Compound	System	Method	Isotropic HFCC for ¹³C [MHz]	Axial component b of the carbon-13 hyperfine tensor (A∥ = a + 2b) [MHz]	Voronoi atomic spin population ρ [electrons]
4H-carborundum	aluminum–oxygen defect pair (Al_Si–O_i), 4H polytype, charge 0, spin 1/2, on the quasi-cubic site of Si, about Cs symmetry, nucleus: C with 1 O at 1.37 Å, 2 Si at 1.82 Å and 1 Al at 2.36 Å, with the most spin	PBEsol on HSE06 geometries	55.0	58.1	0.579